First-principles data

crystal	space group	system	method	remark	result	experiment
β-PbO	Pbcm	-1.6% uniaxial strain along [001]	rev-vdW-DF2	-	electron effective mass m* 0.33 mₑ	-
Pb3CdSSe3	P4mm, tetragonal	+1% (001) biaxial strain	vdW-DF2	-	energy relative to the unstrained structure 1.699 meV/atom; avg. in-plane stress (+ = tension) 0.918 GPa	-
antiperovskite Mn4N	Pm-3m	-	r2SCAN+rVV10	-	calculated energy gap 0.00 eV	-
CS2	P42/mnm, tetragonal	-	vdW-DF-cx	doubtful	electron effective mass m* 1.17 mₑ	-
MnIrCoAl	P4/nmm, tetragonal	+2.4% [001] uniaxial strain	PET-OMat-S (machine-learned potential)	-	average volume per atom 13.1 A^3/atom	-
EuFe5	P6/mmm, hexagonal	-	PET-OMat-S (machine-learned potential)	-	K0 93 GPa	-
K4Ta3NbO12	Im-3m, cubic	-1% (111) biaxial strain	HSE	-	calculated lowest direct bandgap 3.367 eV; energy relative to the unstrained structure 3.323 meV/atom; avg. in-plane stress (+ = tension) -3.963 GPa	-
NaGdRuH6	F-43m, cubic	-	SCAN+rVV10	-	maximum local spin moment 6.882 μ_B	-
HfMo2Se2Te4	P3m1, trigonal	-	DFT-LDA	doubtful: it includes the strain energy of another functional's geometry	E_f -0.53 eV per atom	-
Y3PSb2	P-3m1, trigonal	-	HSE	-	K0 72 GPa	-
Hf6CuGa2	P-62m	at 8 GPa	r²SCAN	-	a-axis lattice constant 7.579 angstrom; length of lattice vector c 3.301 angstrom; mass per unit volume 12.88 g/cc; average distance from each atom to its closest neighbor 2.725 angstrom; mean distance between the copper site and the 6 closest atoms 2.580 angstrom	-
La5P4Sb	C2/m	-	PET-OMat-S (machine-learned potential)	-	K0 65 GPa	-
ZnIn2GeO6	P-6m2, hexagonal	-	r²SCAN	-	average volume per atom 12.0 A^3/atom	-
Hg2Be5S7	I-4m2, tetragonal	-	HSE	-	E_f -0.85 eV per atom	-
HfNbPtS6	P3m1, trigonal	-3% (0001) biaxial strain	r2SCAN+rVV10	-	density of states N(E) averaged over approximately EF ± 0.2 eV 0.253 states/eV per atom	-
Ba2IrScO6	P4/mmm, tetragonal	67% unlike-species pairs, P4/mmm ordering	GGA-PBEsol	-	density of states N(E) averaged over approximately EF ± 0.4 eV 0.525 states/eV per atom; maximum local spin moment 0.245 μ_B	-
HNiOF	R3m, rhombohedral	noncoplanar tetrahedral spin state	AM05	-	net magnetic moment μ 0.00 μB/atom	-
Al3Mo2Cu	P4/mmm, tetragonal	+2% (001) biaxial strain, out-of-plane dimension fixed	r2SCAN+D3(BJ)-ATM	-	calculated energy gap 0.00 eV	-
Li2Lu2Pd2SnSi	R3m, rhombohedral	-	DFT-LDA	-	hole effective mass (harmonic mean over directions) 0.236 mₑ	-
In4Ge4Te3S	Pm, monoclinic	-	HSE06+D3(BJ)	-	calculated lowest direct bandgap 0.445 eV	-
Ir4ZnGa3	P4/mmm, tetragonal	-	SCAN	-	calculated energy gap 0.00 eV	-
Ni6CuAgAl4	I4/mmm, tetragonal	-	r²SCAN	-	K0 171 GPa	-
GeF4	C2/c, monoclinic	+3% (010) biaxial strain	rVV10	-	calculated energy gap 5.08 eV	-
HfRu5Si4	P4/mmm, tetragonal	-	DFT-LDA	-	density of states N(E) averaged over approximately EF ± 0.2 eV 0.277 states/eV per atom	-
PbZrO3	P21/m, monoclinic	-2.4% [010] uniaxial strain	GGA-PBEsol	-	calculated lowest direct bandgap 2.794 eV	-
Cu4BeZnGe2Se6Te2	Pm, monoclinic	-0.8% (001) biaxial strain	r²SCAN	-	energy relative to the unstrained structure 1.299 meV/atom; avg. in-plane stress (+ = tension) -1.069 GPa	-
TaTiCo6	Pmm2	-	PBEsol+DMFT	-	maximum long-time d-shell magnetic moment in the paramagnetic phase 0.338 μ_B; max. instantaneous d moment 1.616 μ_B; mass enhancement m*/m 1.575	-
C7H3IN4	P21, monoclinic	-	GLLB-SC	-	calculated energy gap 3.81 eV	-
WC	P63/mmc, hexagonal	-	MS1	-	calculated energy gap 0.00 eV	WC (P-6m2): band gap = 0 eV (a metal, no gap)
MnFe11Co4Pd2Ni2	I4mm, tetragonal	-	GGA-PBEsol	-	E_f 0.03 eV per atom	-
BaFe4O7	P63/m	-	TM	not the ground state	net magnetic moment μ 1.55 μB/atom	-
COS	R3m, rhombohedral	-	TASK	-	calculated lowest direct bandgap 6.138 eV	-